{"compound": "RuH2(PF3)4(a) → RuH2(PF3)3(a) + PF3(a) on Al-terminated RuAl(100) with 1.9 adsorbed CH3CH(CH2)CH3 per nm²", "system": "lateral cell area: 1.61 nm²", "method": "rev-vdW-DF2", "remark": "further bonds break past the saddle", "dTS(Ru-P), breaking bond [angstrom]": 2.61, "TS imaginary mode frequency with a frozen slab (absolute value) [cm⁻¹]": 142, "Q_ads^TS (Bader, net) [e]": -1.00, "ZPVE correction to the forward barrier height [eV]": -0.10}